When NaScSe2 (R-3m) is calculated with DFT-PBEsol, the C13 is 25.78 GPa, the C33 is 70.11 GPa, the C44 is 27.02 GPa, the Poisson's ratio (Hill) is 0.238, the longitudinal acoustic velocity (polycrystalline average) is 4.548 km/s and the polycrystalline transverse sound velocity is 2.666 km/s.